Simulation summary

YZrCu2Al2 in P-6m2 | LDA | ΔE_f: -0.44 eV atom⁻¹
ZnGa2O4 in Cmcm | HSE06 | ΔE_f: -1.71 eV atom⁻¹
NbTi2SiC4 in P3m1 | PBEsol | ΔE_f: -0.05 eV atom⁻¹
HfZrC in Pmn2_1 | PET-OMat-S (machine-learned potential) | ΔE_f: -0.65 eV atom⁻¹
InBNP in R3m | HSE06 | ΔE_f: -0.21 eV atom⁻¹
Lu2Ni2Ga in Immm | HSE06 (remark: doubtful: it includes the strain energy of another functional's geometry) | ΔE_f: -0.61 eV atom⁻¹
ordered ThNI0.75Br0.25 in I4mm | PET-MAD-S 1.6 (machine-learned potential) | ΔE_f: -2.15 eV atom⁻¹
half-Heusler ZrIrSb | PET-OMat-S+D3(BJ) (machine-learned potential) | ΔE_f: -0.95 eV atom⁻¹
LiAu5Al in P4/mmm | HSE06 (remark: doubtful: it includes the strain energy of another functional's geometry) | ΔE_f: -0.32 eV atom⁻¹
Ru2CuAl9 in P-3m1 | PET-OMat-S (machine-learned potential) | ΔE_f: -0.28 eV atom⁻¹
eta-Ti3N2 in R-3m | PBEsol | ΔE_f: -1.65 eV atom⁻¹
Ru3TiAl2 in P-3m1 | LDA | ΔE_f: -0.71 eV atom⁻¹